Calculated properties

Ta4NiCo (#97), +1% uniaxial strain parallel to [001] by PBEsol+DMFT → long-time d-shell moment in the paramagnet (maximum over sites) 0.072 μ_B, maximum instantaneous local moment of a d shell 1.443 μ_B, QP mass enhancement 1.056